Within r2SCAN+rVV10, RuO2 (100) grown on Nb3Te (110) is found to have a work of separation of 6.23 J m-2, a shortest interatomic distance across the interface of 1.99 angstrom and a CPD of 2.22 eV.
Within r2SCAN+rVV10, Ge (111) grown on BiCuS2 (100), coincidence cell 2 is found to have a work of separation of 1.62 J m-2, a shortest interatomic distance across the interface of 2.26 angstrom and an interface dipole (ID) of 0.877 eV.